DFT results

Calculations on Cd3 Se3 Sn1 Te1 (P3m1) (using the Cd3ZnSe3Te cell parameters) with r2SCAN yield a lowest optical phonon at the zone centre (negative if imaginary) of -34.74 cm⁻¹.

With PET-OMAD-S (machine-learned potential), we obtain for ordered Sn0.5Ge0.5Si2N4 (Pm) (ε_[100] = +1.2%, uniaxial) an energy relative to the unstrained cell of 0.910 meV/atom and a uniaxial stress, positive in tension of 2.132 GPa.

Calculations on LiLaSb2O7 (I-4m2) (-1.5% biaxial strain in the (001) plane) with LDA yield a mean electron mass of 0.25 electron masses.

Calculations on Co1 Ni2 Pt1 Si8 (Cm) with PBE yield a mean distance from the Pt site to its 8 nearest neighbours of 2.486 Å.

With PBE, we obtain for C3 Hf1 Nb1 W1 (P3m1) a density of 11.99 g/cm³, a mean distance to the nearest neighbour of 2.230 Å, a lattice constant a of 3.181 Å, a lattice constant c of 7.766 Å and a mean distance from the Nb site to its 6 nearest neighbours of 2.250 Å.

With LDA, we obtain for Si5 Sn1 (P-3m1) (remark: without LO-TO splitting) a top optical phonon of 493 cm⁻¹.

With PET-OMat-S (machine-learned potential), we obtain for Al2 Ba1 In2 (Imm2) a shear modulus (Hill average) of 16.28 GPa and a Young's modulus (Hill average) of 43.29 GPa.

Calculations on ordered K0.25Cs0.75Br0.25I0.25Cl0.5 (P4/mmm) (shear strain of +4.5% between the [001] and [100] directions) with LDA yield a mean electron mass of 0.44 electron masses.